BiAu3I4Br2 (space group P-1, #2) by r2SCAN+rVV10 => ρ 6.88 g/cm3, formation energy with respect to competing phases 33 meV/atom, cohesive energy of the solid 2.55 eV atom⁻¹
Ca2FeAlAsO3 (space group P4/nmm, #129) by r2SCAN meta-GGA => calculated band gap 0.00 eV [expt.: band gap 0 eV (42622 type, a metal, no gap)]
cesium hexafluorocobaltate(IV) (space group Fm-3m, #225), element: Co by r2SCAN+U+V => average U value from linear response theory with r²SCAN 5.47 eV, metal–ligand ⟨V⟩ (LR, r2SCAN) 1.65 eV
Zr2TiNS2 (space group P63/mmc, #194) by r2SCAN meta-GGA => bulk modulus 168 GPa